Simulation summary

At the r2SCAN with HSE06 band edges level, a substitutional fluorine impurity at the oxygen site in 2H delafossite copper(I) aluminate (at the allowed chemical potentials that minimize its formation energy) shows a formation energy with Fermi level at valence band top (charge +1) of 0.63 eV and a formation energy with Fermi level at valence band top (charge -1) of 6.70 eV.
According to r²SCAN, the (10-11) surface of Sc4AgGaAl2 (R-3m) (ending in Ag over Sc) has a work function of 3.69 eV.